{"compound": "C-type yttrium oxide", "system": "silicon–vacancy complex (Si_Y–V_Y), charge -1, spin 1/2, on the Y site with 6 O at a mean 2.28 Å and the Y site with 6 O at a mean 2.28 Å, about C1 symmetry, nucleus: Y with 6 O at 2.19 to 2.53 Å, 2.19 Å from the atom with the most spin", "method": "PBEsol on HSE06 geometries", "remark": "this charge is never the stable one; the isotropic part lacks core polarization", "A_iso(⁸⁹Y) [MHz]": 8.02, "Y-89 axial HFCC b (A∥ = a_iso + 2b) [MHz]": -0.13}